Simulation summary

With r2SCAN+U+rVV10, we obtain for MoHg3F6 in C2/m a nearest neighbours (Mo–F) of 1.86 Å and a nearest neighbours (Hg–Hg) of 2.87 Å.

With r2SCAN, we obtain for In5S5Cl in P21/m a nearest neighbours (In–S) of 2.52 Å and a nearest neighbours (In–Cl) of 2.78 Å.

Calculations on VF4 in C2/m with r2SCAN+U+rVV10 yield a site moments (V) of 0.77 μB.

Calculations on AuRhNb2 in P4/mmm with r2SCAN yield a states at the Fermi level of 0.63 per eV per atom.

With r2SCAN, we obtain for InZn3Ag4Sr2 in P-4m2 a reflectance (450 nm) of 74 %, a reflectance (550 nm) of 81 %, a reflectance (633 nm) of 82 % and a reflectance (650 nm) of 82 %.

Calculations on PbTl3I5 in P212121 with r2SCAN shifted to the HSE06 gap + SOC yield a refractive index at 589 nm (along a) of 2.98, a refractive index at 589 nm (along b) of 3.03 and a refractive index at 589 nm (along c) of 3.04.

With r2SCAN+U, we obtain for CuRaTe2O7 in Ama2 an energy of formation of -1.60 eV per atom.

With r2SCAN shifted to the HSE06 gap, we obtain for MoO3 in Pnma a refractive index at long wavelengths of 2.33, an electronic permittivity of 5.43, a refractive index at 589 nm of 2.45, a birefringence at long wavelengths of 0.220, a birefringence at 589 nm of 0.282 and a Abbe number of 14. When MoO3 (Pnma) is measured, the refractive index is 2.3 and the electronic permittivity is 5.7.

Calculations on CrRb2CsO4 in I-42m with r2SCAN+U yield a mean electron mass of 2.90 electron masses.

With r2SCAN, we obtain for Ga10NiY2 in I4/mmm a unscreened plasma energy of free electrons of 3.91 eV, a least unscreened plasma energy over polarisations of 1.83 eV, a lowest plasmon of 14.38 eV, a sunlight absorbed by an opaque piece of 36 %, a daylight through a 10 nm film of 12 % and a width of hyperbolic range of 0.00 eV.

Calculations on Pu2SrLiN4 in Cmcm with r2SCAN yield a field gradient Vzz (Li) of 0.04 ×10²¹ V/m², a field gradient's asymmetry (Li) of 0.86, a quadrupole coupling size (Li) of 0.041 MHz, a highest NQR line (Li) of 0.023 MHz, a field gradient Vzz (Sr) of -2.52 ×10²¹ V/m² and a field gradient's asymmetry (Sr) of 0.23.

Calculations on ordered Hf0.5Ti0.5Zn in Fm-3m with r2SCAN yield a states at Fermi level with spin-orbit coupling of 0.23 per eV per atom and a cohesive energy with spin-orbit coupling of 3.63 eV/atom.

Calculations on C10H6Cl2N2O2 in P21/c with r2SCAN+rVV10 yield a distance to the next valence band of 0.00 eV.

With r2SCAN+rVV10, we obtain for PuKS2 in R-3m a mean Bader basin volume (K) of 21.0 Å³, a mean Bader basin volume (Pu) of 20.8 Å³ and a mean Bader basin volume (S) of 32.7 Å³.

Calculations on Ni9ZrMg2 in R-3m with r2SCAN yield an electrons per atom (filled shells, Zr 4d) of 3.1, a band centre from the Fermi level (filled shells, Zr 4d) of -2.86 eV, an electrons per atom (filled shells, Ni 3d) of 8.9 and a band centre from the Fermi level (filled shells, Ni 3d) of -2.08 eV.

With r2SCAN, we obtain for Zr2BC in Cmcm a plasma frequency of 3.73 eV, a rms Fermi velocity of 4.62 ×10⁵ m/s, a resistivity times mean free path of 17.0 ×10⁻¹⁶ Ω m², a lowest plasma frequency of 2.91 eV, a highest plasma frequency of 4.62 eV and a resistivity times mean free path along best axis of 11.6 ×10⁻¹⁶ Ω m².

Calculations on Zn3Pd8P2 in Cmmm with r2SCAN yield a field gradient Vzz (P) of 1.12 ×10²¹ V/m² and a field gradient's asymmetry (P) of 0.42.

With r2SCAN, we obtain for AgLa2Ba in P4mm an energy of formation of -0.08 eV per atom.

Calculations on K6H2Cl3F in C2/m with r2SCAN+rVV10 shifted to the HSE06 gap yield an onset of direct absorption at 1 per μm of 5.49 eV, a calculated onset above band gap of 0.20 eV, an onset of direct absorption at 10 per μm of 5.68 eV, a direct absorption at 589 nm of 0.00 per μm and an efficiency of an ideal solar cell 0.5 μm thick by direct absorption of 0.0 %.

With HSE06, we obtain for RhNaKF6 in P312 a calculated band gap of 2.42 eV.

Calculations on Sr2Al3Si in Pmm2 with r2SCAN yield an elastic constant (C44) of 30.9 GPa, an elastic constant (C55) of 50.9 GPa and an elastic constant (C66) of 31.5 GPa.

With r2SCAN+rVV10 shifted to the HSE06 gap, we obtain for C14H10CuN2O11Sr in P-1 an onset of direct absorption at 1 per μm of 3.53 eV, a calculated onset above band gap of 0.16 eV, an onset of direct absorption at 10 per μm of 4.38 eV, a direct absorption at 589 nm of 0.00 per μm and an efficiency of an ideal solar cell 0.5 μm thick by direct absorption of 0.4 %.

With r2SCAN, we obtain for Ce3Al4Si6 in P-3m1 a resistivity times mean free path along worst axis of 130 ×10⁻¹⁶ Ω m² and a spin polarisation of current of -36 %.

Calculations on ZnGdAsO in P4/nmm with r2SCAN yield a mean field temperature of 11 K, a Curie Weiss temperature of -27 K, a magnon bandwidth of 0.84 meV and a fastest magnon speed of 0.18 km/s.